InNbCu4 (space group F-43m) by HSE06 => formation energy 0.09 eV per atom
RbNaCd<sub>2</sub>P<sub>2</sub> (space group P4mm, No. 99) by MS1 => calculated band gap 0.64 eV